Simulation summary

crystal, theory, remark, ΔE_form (ref. CH4(g) and H2(g)) [eV]
cyclo-CCCHCHCHCH adsorbed on Ru(10-15), rev-vdW-DF2, this method missed its lab check, 4.91